First-principles data

* PbTi3O7 [P21/m], V substituting for Ti (site 3 of 3), 1 in 12: DFT-HSE06 computed largest spacing between adjacent energy levels near the Fermi level 3.306 eV, computed energy gap between occupied and unoccupied states 3.306 eV, total magnetic moment per cell 1 μB
* Al$_{4}$NiSc(110) surface [P2$_{1}$/m], 11.4 Å film: DFT (LDA) DOS within ~0.2 eV of E$_{F}$ 0.469 states/eV per atom